Simulation summary

Compound	Symmetry	System	Theory	Average volume per atom [A^3/atom]
ZnMg3O4	Pm-3m	(001)-plane biaxial strain: +1%	revTPSS	10
Sn3CdSe4	Pm-3m	-	DFT (PBEsol)	25
BaFrF3	R3c	-	PET-MAD-S 1.6 (machine-learned potential)	26
AlIn5P6	P3m1	-	DFT (PBEsol)	25